orthorhombic Hf2ZrN (space group Cmmm, no. 65); GGA-PBEsol; density of states within about 0.4 eV of the Fermi level: 0.530 states/eV per atom